Mg-doped wurtzite ZnO with Mg on 50% of cation sites, filling adjacent (0001) planes one after another, stress-free Zn24Mg24O48 supercell, coherent polarization reversal via the layered hexagonal structure
functional: r²SCAN+rVV10
Ps along c (ΔP/2): 79.8 μC cm⁻²
mean anion shift relative to the cation sublattice: 1.162 Å
anion effective charge Z_eff averaged over its displacement: -2.01 e

gaseous ZrHF, name: fluorohydridozirconium
functional: binary-encounter-Bethe (BEB) theory on Hartree-Fock orbitals with an ωB97M-V threshold
remark: not checked against measurements; Hartree-Fock's electronic state may differ from DFT's
total ionization cross section at an incident electron energy of 50 eV: 6.30 Å²
total ionization cross section at an incident electron energy of 70 eV: 6.48 Å²
total ionization cross section at an incident electron energy of 100 eV: 6.25 Å²
total ionization cross section at an incident electron energy of 200 eV: 5.00 Å²
total ionization cross section at an incident electron energy of 500 eV: 3.00 Å²
total ionization cross section at an incident electron energy of 1000 eV: 1.84 Å²

the reaction Ir(CH2CHCH2)3* + O* → Ir(CH2CHCH2)2(CH2CCH2)* + OH* on Ir(111)
functional: optB88-vdW//rev-vdW-DF2
remark: the same calculation in rev-vdW-DF2 missed its lab check; a lower path, on which other bonds change too, may exist
activation energy relative to the separately adsorbed reactants: 1.11 eV

freestanding Hf0.5Zr0.5O2 membrane with (101) faces and 5 cation layers, derived from the polar oIII polymorph (Pca2_1), P ∥ c, alternating Hf/Zr planes, unpassivated
functional: PBEsol on r²SCAN+rVV10 geometries
remark: not checked against measurements
relative energy of the parent bulk polymorph, referenced to bulk monoclinic P21/c: 55.2 meV per cation

alpha-Al2O3 (space group R-3c), pair made of a silicon-for-aluminum substitution and a silicon-for-aluminum substitution (SiAl–SiAl), charge -2, atom: Si with 3 O at 1.89 Å, 1 Si at 2.17 Å and 1 Al at 2.45 Å, part of the defect
functional: HSE06 ΔSCF on r²SCAN geometries
remark: such values missed their lab check; the frozen core may make Si's shifts 10 to 20% too large
Si 2p core-level binding energy shift relative to substitutional Si on the Al site in charge state +1: -5.19 eV

the gas-phase reaction SnMe3(NHEt) → SnHMe3 + HN=CHMe
functional: transition-state theory on r²SCAN-D4//PBE0-D3(BJ)
remark: not checked against measurements
common logarithm of the unimolecular rate coefficient in the high-pressure limit (s⁻¹), 200 °C: -11.8
common logarithm of the unimolecular rate coefficient in the high-pressure limit (s⁻¹), 300 °C: -7.5
common logarithm of the unimolecular rate coefficient in the high-pressure limit (s⁻¹), 400 °C: -4.4

Si vacancy close to the interface of a Si0.5Ge0.5 epilayer pseudomorphically strained to Si(001), 2.0 Å on the Si side of interface 1, site bonded to 4 Si atoms
functional: HSE06
remark: one site in one model; a metastable level; a nearby site is lower; a lower state of another sort isn't counted; this method missed its lab check
energy of the 0/-1 transition level relative to the valence-band edge of Si0.5Ge0.5: 0.22 eV
(0/-1) charge transition level below the CBM of Si0.5Ge0.5: 0.51 eV
E(0/-1) − EV, with EV of Si: 0.73 eV
(0/-1) charge transition level below the CBM of Si: 0.39 eV
energy of the -1/-2 transition level relative to the valence-band edge of Si0.5Ge0.5: 0.19 eV
(-1/-2) charge transition level below the CBM of Si0.5Ge0.5: 0.54 eV

Si-doped m-Hf0.5Zr0.5O2 (space group P21/c), 6.25 cat.% Si, with uncompensated O vacancies at 3.12% of O sites, zero pressure, one Hf15Zr15Si2O62 SQS
functional: HSE06 on r²SCAN+rVV10 geometries
remark: not checked against measurements; the polar phase is strongly distorted
highest occupied level relative to that of the polar Pca2_1 phase, aligned at the anions: 0.04 eV
anion-aligned conduction band edge, with the polar Pca21 phase's conduction band edge as zero: -0.03 eV

Pca2_1 ZrO2:Ce (12.5% of cation sites) with the dopants placed in successive adjacent cation planes perpendicular to the polar phase's c axis, unstressed Zr28Ce4O64 supercell, single-domain, long axis labelled 1, positive 3 along the polarization relative to the fluorite parent phase
functional: r²SCAN
remark: not checked against measurements
piezoelectric coefficient d33: -2.0 pm/V
piezoelectric coefficient d31: -3.2 pm/V
piezoelectric coefficient d32: -3.6 pm/V
piezoelectric coefficient d15: -2.8 pm/V
piezoelectric coefficient d24: 8.9 pm/V
d33,f of a substrate-clamped film along the c axis: -4.20 pm/V

gas-phase dissociative ionization e⁻ + ZnMe(hmds) → Zn(hmds)⁺ + CH3 + 2 e⁻, hmds: bis(trimethylsilyl)amido
functional: ωB97M-V//ωB97X-D3(BJ)
remark: not checked against measurements
thermodynamic threshold (T = 0 K): 10.61 eV

free pair of neutral neon and potassium atoms, unrestricted formalism, lowest electronic state obtained
functional: scalar-relativistic r²SCAN
⟨S^2⟩ at 0.4 Å separation: 3.75
⟨S^2⟩ at 0.45 Å separation: 3.76
⟨S^2⟩ at 0.5 Å separation: 0.97
⟨S^2⟩ at 0.6 Å separation: 0.76
⟨S^2⟩ at 0.7 Å separation: 0.75
⟨S^2⟩ at 0.8 Å separation: 0.75

gaseous AsOBr, name: bromooxoarsenic
functional: binary-encounter-Bethe (BEB) theory on Hartree-Fock orbitals with an ωB97M-V threshold
remark: not checked against measurements
total ionization cross section at an incident electron energy of 12 eV: 0.228 Å²
total ionization cross section at an incident electron energy of 15 eV: 1.31 Å²
total ionization cross section at an incident electron energy of 20 eV: 3.31 Å²
total ionization cross section at an incident electron energy of 30 eV: 5.93 Å²
total ionization cross section at an incident electron energy of 50 eV: 7.99 Å²
total ionization cross section at an incident electron energy of 70 eV: 8.36 Å²

gaseous MoH2(OSi(NH2)3)Cp
functional: ωB97X-D3(BJ)
permanent dipole moment: 0.77 D

CH2CH* + O* → C2H2* + OH* on Co(0001)
functional: RPBE//rev-vdW-DF2
remark: not checked against measurements
ΔEr (each adsorbed species calculated separately): -0.39 eV

gas-phase dissociative electron attachment e⁻ + ZnCl(StBu) → ZnCl + StBu⁻
functional: PBE0-D3(BJ)//ωB97X-D3(BJ)
remark: not checked against measurements
thermodynamic threshold (T = 0 K): 1.40 eV

amorphous oxide with a metal composition of In:Ga:Zn = 2:1:3, metal with a share of the trapped electrons at an O vacancy holding one H (charge -1; with two electrons trapped on metals)
functional: LAK ΔSCF on r²SCAN geometries
remark: not checked against measurements; a learned potential made the glass; some sites may ionize in a larger cell; some sites include a lasting rearrangement of the glass; most sites are probably less stable than at charge +1
site-to-site variation (1σ) in the In 3d core-level shift across the 8 sites where the atom in question is In: 0.19 eV

Si(100)-(2×1):H,OH (one of each per dimer, OH at the same end of every dimer in a row), band of the Hf-O stretch of O bonded to Hf and Si (mixed with the motion of the slab's own bonds; Si-O stretch of O bonded to Hf and Si; one mode per cell) at the reacting site after the step O-H* + HfCl4 → O-HfCl3* + HCl, cell area 1.2 nm²
functional: rev-vdW-DF2
remark: the product may have lower forms; less sure, as it couples to atoms that were held
ω_harm: 464 1/cm

dissociation of gas-phase InCl2(OH2)⁺ into InCl(OH2)⁺ and Cl
functional: ωB97M-V//ωB97X-D3(BJ)
remark: not checked against measurements
fragmentation energy at 0 K: 3.47 eV

Ni(CO)2* → Ni(CO)* + CO* on Si-terminated NiSi2(111)
functional: RPBE//rev-vdW-DF2
remark: this method puts whole depositions too far uphill
ΔEr (each adsorbed species calculated separately): 0.41 eV

ZnGaInO4 (space group P2/m), manganese-for-gallium substitution (MnGa), Ga/Zn row ordering, q = +1, S = 3/2, near-Cs symmetry
functional: DD-PBE0 on HSE06 geometries
total spin population on the Ga atoms: 0.02 electrons
total spin population on the In atoms: 0.01 electrons
total spin population on the Mn atoms: 2.92 electrons
total spin population on the O atoms: 0.04 electrons
total spin population on the Zn atoms: 0.00 electrons

Re(0001) with 1.0 F per nm² on its terrace, etch step *ReO3 + *F → ReO3F(g) (the Re is an adatom, and takes F from the terrace), 1.05 nm² cell
functional: r²SCAN+rVV10
ZPVE correction to the reaction barrier: -0.02 eV
ΔE_ZPE for the reaction to the separated products: 0.03 eV

HCl/CoSi2(110) with mixed Co/Si termination
functional: RPBE//rev-vdW-DF2
remark: the same calculation in rev-vdW-DF2 missed its lab check
Ead (negative = bound): 0.08 eV

Yb-doped wurtzite AlN with Yb on 8.33% of cation sites, zero pressure, one Al44Yb4N48 SQS
functional: r²SCAN+rVV10
remark: this method missed its lab check
kt²: 9.2 %

rearranged form of fluorinated β-Ga2O3(010), with terminal F and bridging F, after replacing 1.5 O per nm² by 2 F each, reaction O(surface) + 2 HF(g) → 2 F(surface) + H2O(g), 1.37 nm² surface cell
functional: rev-vdW-DF2//r²SCAN+rVV10
remark: not checked against measurements
mean energy of reaction for building up this coverage from zero: -0.77 eV
mean energy change of the reaction on going from 0.7 nm⁻² to this coverage: -1.01 eV